Calculated properties

formula; symmetry; case; theory; remark; result
solid Li4Na4(OtBu)8; -; molecular crystal, space group P21, 4 formula units per primitive cell; rev-vdW-DF2; "this method missed its lab check on differences between like compounds; this functional's sublimation energies depend on the pseudopotentials"; "static-lattice sublimation energy 155.8 kJ/mol; enthalpy of sublimation at 298 K, estimated as the static sublimation energy minus 2RT 150.8 kJ/mol; E(unrelaxed isolated molecule) − E(crystal per molecule) 165.0 kJ/mol; negative of the intramolecular strain energy in the crystal -9.2 kJ/mol"
Si₀.₅Ge₀.₅(100)(2×1) surface with one chlorine atom bonded to each end of every dimer; -; "N atom (in FN; bonded to F, and to Si and Ge of the surface) of reacted NF3 (split into FN (on Ge and Si), F (on Si) and F (on Ge)), coverage 0.82 per nm²"; r²SCAN ΔSCF on r²SCAN+rVV10 geometries; "not checked against measurements; one random arrangement of the alloy; other products may be lower; less sure, as electrons probably drifted into a level that the hole pulls down"; "N 1s core-level shift with respect to N bound to 3 F atoms in gaseous NF₃ -9.46 eV; core-hole screening part of the N 1s CLS relative to N coordinated to 3 F in an isolated NF₃ molecule -4.15 eV"
non-crystalline In–Ga–Zn oxide with [In]:[Ga]:[Zn] = 1:1:2; -; "O atom (bonded to 3 In and 1 Zn; 2.97 Å from the defect) at an O vacancy with one H 4.3 Å away (charge -1; as H on metal; the missing O was bonded to 2 In and 2 Zn; the metals nearest to the vacant site are In at 1.7 Å, Zn at 1.9 Å, Zn at 2.0 Å, Zn at 2.6 Å and Zn at 3.3 Å)"; DFT-r2SCAN; "such values missed their lab check; a learned potential made the glass; it may ionize in a larger cell; metals trap two of the electrons, and in HSE06 such forms are almost never as stable as charge +1; includes a lasting rearrangement of the glass"; "NQCC C_Q for ¹⁷O -2.07 MHz; η (EFG) 0.25"
thermal ALD of Ni on Ni(111) from Ni(dmap)2, then (CH3)2NNH2; -; doses: 10 Pa for 2 s then 100 Pa for 10 s, with 5 s purges, dmap: 1-dimethylamino-2-propoxide; a mean-field microkinetic model on rev-vdW-DF2 (worse than guessing on published processes); "this model missed its lab check; may miss an oxide, with no Hubbard U; the model has no sink for the precursor's carbon, so any that stays limits growth; self-limited growth, with solid C favoured; the precursor alone deposits more if its residues can form a compound"; net Ni growth per cycle at 300 °C 1.6 atoms/nm²
sublimation Os2(C5Me5)2H4(s) → Os2(C5Me5)2H4(g); -; molecular crystal, space group P2/c, 2 formula units per primitive cell; r²SCAN+rVV10//rev-vdW-DF2; the same calculation in rev-vdW-DF2 missed its lab check on differences between like compounds; "static-lattice sublimation energy 142.5 kJ/mol; enthalpy of sublimation at 298 K 142.6 kJ/mol"
reaction SiH₃Cl* → SiH₂Cl* + H* on Si-terminated CoSi₂(111) precovered with 3.4 (EtCp) per nm²; -; 1.49 nm² cell; RPBE//rev-vdW-DF2; "the layer has a lower arrangement that the search missed; DFT didn't follow the whole path; the reactant is unbound in this method, so this means little"; energy barrier for the surface reaction from the adsorbed initial state 1.97 eV
AlBr3 adsorbed on Al-terminated D023-ZrAl3(110); -; -; rev-vdW-DF2; -; "adsorption-induced change in zero-point energy 0 eV; net Bader charge of the adsorbate -1.28 e; adsorption-induced work function change at a coverage of one adsorbate per 1.47 nm² 0.31 eV; top harmonic vibrational frequency of the adsorbed species 331 1/cm"
fourth transition state in the aqueous cleavage of the Si-O bond of SiF3-OSn(OH)3 (a cluster model of a silicate of Sn) by water (helped by H3PO4); -; "3 further explicit waters, etchant at 1 mol/L, associative path; at this point: Si-O breaks"; B3LYP-D4/C-PCM; -; "Si-O bond distance (bond to the leaving group) 2.265 Å; magnitude of the imaginary vibrational frequency 72 1/cm"
gas-phase protolytic ligand exchange between AlH(CH₃)₂ and (CH₃)₂NNH₂ forming Al(CH₃N(CH₃)NH)(CH₃)₂ and H₂; -; -; ωB97M-V//ωB97X-D3(BJ); -; "quantum tunnelling correction factor at 100 °C from the Eckart model for the highest transition state 0.66; quantum tunnelling correction factor at 200 °C from the Eckart model for the highest transition state 0.69; quantum tunnelling correction factor at 300 °C from the Eckart model for the highest transition state 0.71; quantum tunnelling correction factor at 400 °C from the Eckart model for the highest transition state 0.73"
perovskite BaTiO₃ where K substitutes for 1 Ba and Nb substitutes for 1 Ti, per 8 formula units; -; one quasi-random cell, stress-free, space group Cm, pseudocubic axes a ≤ b ≤ c; DFT (LDA); "not checked against measurements; includes local shifts around the defects"; "average Ti polar off-centering along a 0.077 Å; avg. Ti polar shift ∥ b 0.082 Å; average polar displacement of Ti along c 0.082 Å"
vacant O site near the interface of amorphous Al₂O₃ on bixbyite-phase In₂O₃(001); -; 7.2 Å into the bixbyite In2O3 from interface 2, at a site bonded to 4 In; DFT-HSE06; one site in one model; "net spin magnetic moment in charge state +2 0.00 Bohr magnetons; smallest In-In interatomic distance across the vacant site (charge state +2) 3.57 Å"
wurtzite gallium(III) nitride; -; interstitial Mo atom (Moᵢ), charge +3, spin 3/2, about Cs symmetry, nucleus: Ga with 4 N at 1.82 to 2.21 Å, 1 Mo at 2.48 Å and 1 Ga at 2.62 Å, 2.48 Å from the atom with the most spin; DFT-HSE06; the isotropic part lacks core polarization; "⁶⁹Ga A-tensor eigenvalue of least magnitude -11.7 MHz; intermediate-magnitude principal value of the ⁶⁹Ga hyperfine tensor -24.0 MHz; gallium-69 hyperfine parameter along the principal axis of strongest coupling -26.2 MHz"
amorphous In-Ga oxide (In:Ga = 1:2); -; O atom (neighbours Ga at 1.80 Å (which has 4 O), Ga at 1.85 Å (4 O), In at 2.39 Å (6 O)), defect-free, quenched sample 6; HSE06 ΔSCF on r²SCAN geometries; "not checked against measurements; a learned potential made the glass"; O 1s core-level shift (CLS) from the mean O binding energy in the pristine film 0.13 eV
4H-SiC; P63mc; B on Si's site next to C on Si's site, 4H polytype, charge 0, spin 1/2, on the quasi-cubic site of Si and the quasi-cubic site of Si, about C1 symmetry, nucleus: C with 1 C at 1.57 Å and 2 Si at 1.90 to 1.92 Å, with the most spin; DFT-HSE06; -; "¹³C isotropic hyperfine parameter a_iso 95.1 MHz; axial component b of the carbon-13 hyperfine tensor (A∥ = a + 2b) 61.0 MHz; spin-up minus spin-down electron count in the atom's Voronoi cell 0.673 electrons; local s-channel spin population (PAW-sphere projection) 0.025 electrons; p-projected spin magnetization within the atom's PAW sphere 0.343 electrons"
in-diffusion of H at Si/Ti-terminated C54-TiSi₂(131); -; axes a < b < c, 1.4 H atoms/nm², from its most stable site on the surface to that up to 2.15 Å deep, no tunneling; r²SCAN+rVV10 + harmonic transition-state theory on rescaled rev-vdW-DF2 geometries and vibrations; not checked against measurements; "decadic logarithm of the 200 °C rate coefficient in s⁻¹ 3.7; decadic logarithm of the 300 °C rate coefficient in s⁻¹ 5.3; decadic logarithm of the 400 °C rate coefficient in s⁻¹ 6.5"
monoclinic hafnium dioxide; No. 14; Cr at the Hf position (Cr_Hf), charge -1, 3 unpaired electrons, no free-carrier scattering, averaged over directions; HSE06 (partly with r²SCAN force constants) + T-matrix and Boltzmann transport; "the same calculation in r2SCAN missed its lab check on dopants that give free carriers; the defect's scattering is probably a little low; leaves out scattering by the defect's spin or reorientation; the host's anharmonic force constants fit less well than usual"; "κ_ph (T = 300 K, n_def = 1 × 10¹⁷ cm⁻³) 13.1 W m⁻¹ K⁻¹; lattice thermal conductivity at 300 K for a defect concentration of 1 × 10¹⁸ cm⁻³ 13.0 W m⁻¹ K⁻¹; 300 K lattice thermal conductivity at a defect density of 1E19 cm-3 12.9 W m⁻¹ K⁻¹; lattice contribution to the thermal conductivity at 300 K with 1 × 10²⁰ defects per cm³ 11.9 W m⁻¹ K⁻¹; κ_L at 300 K with 1 × 10²¹ defects/cm³ 7.95 W m⁻¹ K⁻¹"